We ran r²SCAN+rVV10 on a surface Zn atom (bonded to 3 O, and to N of the adsorbate; 1.3 Å below the adsorbate-free surface's top heavy atom) beside reacted trisilylamine (split into H8NSi3 (on O and Zn) and H (on Zn)) on hydroxylated wurtzite ZnO(0001) surface with 5.6 OH per nm² in bridge sites (0.92 nm⁻² coverage) (remark: the slab has an unscreened polarization field; other products may be lower) and found that its shortest bond length Zn-O is 1.95 Å, its longest bond length Zn-O is 2.01 Å and its bond length Zn-N (to the adsorbate) is 2.15 Å.